Computed values

According to r2SCAN, W-site Mo in amorphous Ni₅₅W₄₅ (mean value over the sites sampled) (remark: this method missed its lab check; a learned potential made the glass; only 1 site gave a value; sites were chosen for an easy hop of the host's atom) has a ΔQ relative to W self-diffusion (ΔEm − Eb, vacancy mechanism, Eb > 0 for attraction) of -0.04 eV.